Computed values

Within MACE-MPA-0 (machine-learned potential), Ga3Al5P7As (space group R3m) is found to have a bulk modulus B0 of 89 GPa.

Lu4ZrSn3O14 (space group R-3m) was studied in HSE06, where its volumetric mass density equals 8.226 g/cm^3, its mean nearest-neighbour (NN) spacing equals 2.098 angstrom, its unit-cell edge length a equals 7.302 angstrom, its c equals 17.98 angstrom and its ⟨d⟩ from the Zr site to its 6 NNs equals 2.074 angstrom.

VGe2 (space group Pnma) was studied in r2SCAN, where its volumetric mass density equals 7.156 g/cm^3, its mean nearest-neighbour (NN) spacing equals 2.557 angstrom, its unit-cell edge length a equals 6.266 angstrom, its b-axis lattice constant equals 3.412 angstrom, its c equals 8.518 angstrom and its ⟨d⟩ from the V site to its 9 NNs equals 2.640 angstrom.

C7H5N (space group Pc) was studied in rev-vdW-DF2, where its calculated Eg (direct) equals 3.538 eV.